r2SCAN meta-GGA predicts that Cs2BaSb [F-43m] has a width of the clear window above the lowest plasmon of 0.00 eV, a width of the hyperbolic range of photon energy of 0.00 eV, a chroma C* of 15, a lightness L* of 61, a redness a* of -5 and a yellowness b* of -14.

r2SCAN meta-GGA gives LaHfN2 [R-3m] a width of the clear window above the lowest plasmon of 0.00 eV, a width of the hyperbolic range of photon energy of 0.00 eV, a chroma C* of 25, a lightness L* of 48, a redness a* of 25 and a yellowness b* of 3.

r²SCAN+rVV10 gives La3Mg2As2S2 [R-3m] a width of the clear window above the lowest plasmon of 0.00 eV, a width of the hyperbolic range of photon energy of 0.27 eV, a chroma C* of 16, a lightness L* of 46, a redness a* of 0.00 and a yellowness b* of -16.

r2SCAN meta-GGA predicts that K2NiF4-type Ba2RuO4 [I4/mmm] has a width of the clear window above the lowest plasmon of 0.83 eV, a width of the hyperbolic range of photon energy of 0.89 eV, a chroma C* of 7, a lightness L* of 52, a redness a* of -7 and a yellowness b* of 0.0.

r²SCAN+rVV10 gives MgHf3S6 [C2/m] a width of the clear window above the lowest plasmon of 0.98 eV, a width of the hyperbolic range of photon energy of 0.77 eV, a chroma C* of 24, a lightness L* of 47, a redness a* of 1 and a yellowness b* of -24.

r2SCAN meta-GGA predicts that LiTi2O4 [Imm2] has a width of the clear window above the lowest plasmon of 0.72 eV, a width of the hyperbolic range of photon energy of 1.71 eV, a chroma C* of 31, a lightness L* of 46, a redness a* of 30 and a yellowness b* of 9.

r2SCAN meta-GGA gives MgZr2N3 [C2/m] a width of the clear window above the lowest plasmon of 0.00 eV, a width of the hyperbolic range of photon energy of 0.00 eV, a chroma C* of 28, a lightness L* of 37, a redness a* of 15 and a yellowness b* of -24.

r2SCAN meta-GGA predicts that Li3MgCu2Si2 [P-4m2] has a width of the clear window above the lowest plasmon of 0.46 eV, a width of the hyperbolic range of photon energy of 0.00 eV, a chroma C* of 17, a lightness L* of 65, a redness a* of -6 and a yellowness b* of -15.

r2SCAN meta-GGA gives Ni4Al3Si5 [P-43m] a width of the clear window above the lowest plasmon of 0.00 eV, a width of the hyperbolic range of photon energy of 0.00 eV, a chroma C* of 21, a lightness L* of 62, a redness a* of -4 and a yellowness b* of -20.

r2SCAN meta-GGA predicts that half-Heusler MgPtSb has a width of the clear window above the lowest plasmon of 0.00 eV, a width of the hyperbolic range of photon energy of 0.00 eV, a chroma C* of 36, a lightness L* of 55, a redness a* of 36 and a yellowness b* of -4.

r2SCAN meta-GGA gives Sr6CaBi2F10 [Cmmm] a width of the clear window above the lowest plasmon of 1.71 eV, a width of the hyperbolic range of photon energy of 1.96 eV, a chroma C* of 72, a lightness L* of 69, a redness a* of 19 and a yellowness b* of 69.

r2SCAN meta-GGA gives KSnS2 [R-3m] a width of the clear window above the lowest plasmon of 1.16 eV, a width of the hyperbolic range of photon energy of 0.79 eV, a chroma C* of 7, a lightness L* of 55, a redness a* of -3 and a yellowness b* of -7.

r2SCAN meta-GGA predicts that Li16Cu5Al11 [P-4m2] has a width of the clear window above the lowest plasmon of 0.00 eV, a width of the hyperbolic range of photon energy of 0.00 eV, a chroma C* of 37, a lightness L* of 65, a redness a* of 36 and a yellowness b* of -9.

r2SCAN meta-GGA gives Ca3LaO4 [I4_132] a width of the clear window above the lowest plasmon of 0.60 eV, a width of the hyperbolic range of photon energy of 0.00 eV, a chroma C* of 39, a lightness L* of 25, a redness a* of 37 and a yellowness b* of -11.

r2SCAN meta-GGA predicts that Na5As3 [P4/mmm] has a width of the clear window above the lowest plasmon of 0.00 eV, a width of the hyperbolic range of photon energy of 2.33 eV, a chroma C* of 26, a lightness L* of 83, a redness a* of -7 and a yellowness b* of 26.

r2SCAN meta-GGA gives (NH4)4NbW3O12 [I-4m2] a width of the clear window above the lowest plasmon of 1.58 eV, a width of the hyperbolic range of photon energy of 0.00 eV, a chroma C* of 71, a lightness L* of 43, a redness a* of 66 and a yellowness b* of 26.